Simulation summary

Calculations on a Cu substitutional on Si in beta-SiC (3C polytype, charge +1, spin 1, about C3v symmetry, nucleus: Si with 4 C at 1.87 to 1.90 Å, 3.13 Å from the atom with the most spin, mean of 3 alike) with DD-PBE0 on HSE06 geometries yield a Voronoi spin population of the atom of 0.004 electrons.
With r²SCAN on HSE06 geometries, we obtain for a F–Ti defect pair (F_O–Ti_Hf) in monoclinic HfO2 (charge -1, spin 1, on the O site with 3 Hf at a mean 2.08 Å, about C1 symmetry, nucleus: Ti with 6 O at 2.13 to 2.34 Å and 1 F at 2.22 Å, part of the defect and with the most spin) a Voronoi spin population of the atom of 1.569 electrons.